{"formula": "interstitial F at the (111) twin boundary in MnP-type NiSi", "case": "0.88 solute atoms per nm²", "xc": "RPBE", "remark": "not checked against measurements", "E_seg at the most stable site vs. the same site type in bulk NiSi (negative if bound) [eV]": -1.50}